Computed values

crystal, symmetry, case, functional, remark, result
Pt2CuIn, P4/mmm, r2SCAN structure, PBEsol + Boltzmann transport with a constant mean free path, the same calculation in r2SCAN missed its lab check, apparent charge-carrier density from the modulus of the mean Hall constant at 295 K 1.62 ×10²² cm⁻³; Hall mobility per nm of mean free path at 295 K 2.44 cm²/(V s)
clean Si(111)-2×2 with adatoms, -, "band of the Si-H stretch of SiH bonded to four Si (one mode per cell) at the reacting site after the step Si2H6(g) → Si2H5* + H* (at an adatom and the nearest rest atom (bare Si and bare Si)), 1.5 nm² cell", r2SCAN+rVV10, "not checked against measurements; this method's intensities are noisy on Si and Ge, and weak ones by twofold or more; the product may have lower forms", per-cell infrared absorption intensity for light polarized normal to the surface 47 km/mol
"two H at a single O vacancy site in amorphous In Ga Zn oxide with In, Ga and Zn in the atomic ratio 2:1:3", -, "7 sampled sites that can trap electrons, Fermi level at the conduction band minimum", HSE06, a learned potential made the glass; not checked against measurements, percentage of sites favoring the +2 charge state energetically 100 %
added Co atom in a-HfSiO4, -, "charge 0, mean over cells' lowest sites", r2SCAN, this method missed its lab check; a learned potential made the glass, "d_min(Co–X), X = any neighbouring atom 1.92 Å"
aluminum nitride, -, "vacancy–hydrogen complex (V_Al–H_i), charge -2", r2SCAN, -, 4-atom average of the Al net atomic charge (Bader) at 3.1 Å from the defect center 2.40 e; 2-atom average of the Al net atomic charge (Bader) at 3.3 Å from the defect center 2.40 e; 2-atom average of the Al net atomic charge (Bader) at 3.5 Å from the defect center 2.40 e
the gas-phase dissociative electron attachment e⁻ + WHCl4 → WHCl3 + Cl⁻, -, -, B2GP-PLYP-D3(BJ)//ωB97X-D3(BJ), not checked against measurements, thermodynamic threshold energy at 0 K -0.52 eV
surface reaction NH2NH_ads → NH2_ads + NH_ads at the Hf/N-terminated (100) surface of HfN, -, -, RPBE//rev-vdW-DF2, not checked against measurements; the program warned about an electronic state, "surface reaction energy ΔE, each adsorbate in its own cell -1.55 eV"
amorphous WO3 with 4.1 OH per nm² (a model of tungsten's native oxide), -, "reaction O-H* + MoO2Cl2 → O-MoO2Cl* + HCl at a full inhibitor layer of (dimethylamino)trimethylsilane (bound by SiMe3(NMe2) + H* → SiC3H9* + C2H7N; 2.7 per nm²), less one molecule per cell,, 1.46 nm² cell", HSE06-D3(BJ)//r2SCAN+rVV10, not checked against measurements; one patch of a glass that a learned potential made, "transition-state energy relative to the separated reactants 0.71 eV; activation energy Ea referenced to the adsorbed state 1.60 eV; change in transition-state energy due to the inhibitor (inhibited − uninhibited, most favorable site on each) 1.03 eV; ΔE, separated reactants → adsorbed products 0.26 eV; reaction energy from the separated reactants to the separated products 0.60 eV"
ZrO2 in the centrosymmetric orthorhombic Pbcn structure with scandium substituting for 6.25% of the cations and fluorine for 3.12% of the anions, -, "stress-free, one quasi-random Zr30Sc2O62F2 cell", r2SCAN+rVV10, -, CN_eff(Sc) 5.9; mean bond length around Sc 2.095 Å; CN_eff(Zr) 5.7; mean bond length around Zr 2.093 Å; CN_eff(O) 2.9; mean bond length around O 2.092 Å
lone chlorine adatom on otherwise adsorbate-free β-Mo2N(001), -, -, r2SCAN+rVV10, not checked against measurements; the slab's magnetism may be an artefact, "Ead, free-atom reference (negative for exothermic adsorption) -4.313 eV"
otherwise hydrogen-terminated 4H-SiC(0001) surface with steps one bilayer high, -, "reaction C3H8(g) → CH(CH3)2* + H* (dissociative adsorption; CH(CH3)2 goes to the Si atom and H to the C atom) at an atom of a step's edge and a top atom bonded to it (bare C and bare Si), 2.62 nm² cell", transition-state theory on rev-vdW-DF2//r2SCAN+rVV10, r2SCAN+rVV10 missed its lab check on barriers, log10 of the rate constant in s⁻¹ from the adsorbed state at 1100 °C 9.1
HZO, Cmmm, yttrium incorporated on the hafnium sublattice, HSE06, a lower state may be missing; a charge may not be stable; the host's gap may be too narrow; not checked against measurements, ε(1−/0) − Ev 0.34 eV; Ec − ε(1−/0) 4.98 eV
amorphous In-Ga-Zn oxide (In:Ga:Zn = 1:2:1), -, "Zn atom (bonded to 5 O; to 4 O without the defect; 2.32 Å from the defect) at interstitial H (charge +1; as a hydroxyl; nearest metals Zn at 2.3 Å, Ga at 2.5 Å, In at 2.7 Å, Zn at 2.8 Å and Ga at 3.0 Å)", HSE06 on r2SCAN geometries, "such values missed their lab check; a learned potential made the glass; includes a lasting rearrangement of the glass; the sign means little, as η is near 1", ⁶⁷Zn NQCC (C_Q) -22.8 MHz
amorphous In-Ga-Zn oxide (In:Ga:Zn = 3:1:2), -, "O atom (bonded to 3 In and 1 Zn at 1.94 to 2.33 Å), defect-free, quenched sample 7", HSE06 on r2SCAN geometries, such values missed their lab check; a learned potential made the glass, oxygen-17 quadrupolar coupling C_Q -3.52 MHz
Y2BiO2, I4/mmm, r2SCAN structure, LAK + Boltzmann transport with a constant relaxation time, "the same calculation in r2SCAN missed its lab check on Hall coefficients for a constant mean free path; may not be converged; so anisotropic that a polycrystal's value can lie far from the mean; numerically unsure, as it hardly conducts in one direction", "low-field ordinary Hall constant at 295 K for a field applied along the a direction (positive if hole-like) -0.567 ×10⁻¹⁰ m³/C; low-field ordinary RH (295 K, H ∥ c) 0.472 ×10⁻¹⁰ m³/C; directionally averaged low-field Hall coefficient R0 at T = 295 K -0.221 ×10⁻¹⁰ m³/C"
intact Hf–O bond near the amorphous HfO2/amorphous InGa3Zn2O8 interface, -, "1.6 Å into the amorphous HfO2 from interface 2, total charge 0, reaction: Hf-O + H2 → Hf-H + H-O", HISS, one path at one site in one model; not checked against measurements, "relative energy of the initial state (zero: separated neutral site and H2 gas molecule) 0.67 eV; ETS − E(site⁰) − E(H2, gas) 1.60 eV; energy of the final state with respect to the neutral site plus free H2 1.20 eV"